Computed values

One HCl molecule in amorphous SiO2 of low density (at one cell's lowest site, centred 3.27 Å from the nearest atom of the undisturbed glass, closest contact H to O 2.00 Å, at rest) was studied in r2SCAN+rVV10 (remark: the glass is a bond-switching model), where its QTAIM charge of the molecule equals -0.01 e, its molecular bond distance d_mol equals 1.291 Å, its largest shift in position of a host atom equals 0.04 Å and its glass strain energy equals 0.02 eV. One HCl molecule in amorphous SiCN:H with a hydrogen content of 39 at.% (simulation cell Si36N22C28H54) (at one cell's bottleneck, in a ring of 13 Si, 10 C and 3 N atoms, centred 1.73 Å from the nearest atom of the undisturbed glass, closest contact H to H 1.98 Å, at the transition state) was studied in r2SCAN+rVV10 (remark: the glass is a bond-switching model; for the intact gas, which may also react with the glass), where its QTAIM charge of the molecule equals -0.02 e, its molecular bond distance d_mol equals 1.286 Å, its largest shift in position of a host atom equals 1.35 Å and its glass strain energy equals 0.47 eV. One CH4 molecule in porous organosilica glass (SiCOH) with Me/Si = 2/3 (simulation cell: Si27C18O45H54) (at one cell's bottleneck, centred 2.39 Å from the nearest atom of the undisturbed glass, closest contact H to O 2.29 Å, at the transition state) was studied in r2SCAN+rVV10 (remark: the glass is a bond-switching model; a lower path may be missing; the top is approximate, as no saddle converged), where its QTAIM charge of the molecule equals -0.01 e, its maximum intramolecular bond distance equals 1.093 Å, its largest shift in position of a host atom equals 1.25 Å and its glass strain energy equals 0.03 eV.